{"compound": "ordered Sn0.5Ge0.5", "space_group": "P63mc", "method": "GGA-PBE", "heat of formation [eV atom⁻¹]": 0.0}